Formula	Symmetry	Case	Theory	Remark	Result
monoclinic ZrO2	P21/c	N on O's site next to interstitial H, charge -1, spin 1/2, on the O site with 3 Zr at a mean 2.09 Å, about C1 symmetry, nucleus: Zr with 7 O at 2.05 to 2.30 Å, 5.77 Å from the atom with the most spin	PBEsol on HSE06 geometries	not checked against measurements; this charge is never the stable one	⁹¹Zr quadrupole coupling constant C_Q -24.1 MHz
clean Cu(111) single-crystal surface	-	ordered monolayer of the alkyne C6H10 (R-C≡CH → RCC* + ½ H2, R = butyl), packing density 4.55 molecules/nm², 1 per supercell	rev-vdW-DF2	-	number of gauche defects in the chains 0 per cell; average number of bonds to the surface 3 per molecule; avg. bond length, adsorbate C to substrate Cu 2.04 Å
Sc4BCl6	Pbam	r2SCAN-optimized geometry with lattice parameters c < a < b	LAK	-	resistivity–mean free path product for transport along a, constant-λ approximation 255 ×10⁻¹⁶ Ω m²; b-axis ρ₀λ figure of merit in the constant-mean-free-path approximation 239 ×10⁻¹⁶ Ω m²; (ρ₀λ)_c, constant mean free path 21.3 ×10⁻¹⁶ Ω m²; ρ_0λ from the directionally averaged conductivity in the constant-mean-free-path approximation 54.6 ×10⁻¹⁶ Ω m²
beta-silicon nitride	-	point defect As_N, on N bonded to 3 Si at 1.73 Å on average, magnetization 1 μB per cell at charge +1 and 0 μB per cell at charge 0, not the lowest-energy form at charge 0	HISS + one-dimensional multiphonon theory with HSE06 coupling	one charge is never the lowest (negative U); other routes probably dominate; such values missed their lab check badly, and real capture can be far faster	direct NMP hole capture cross section, 300 K, charge state 0 1.3e-22 cm²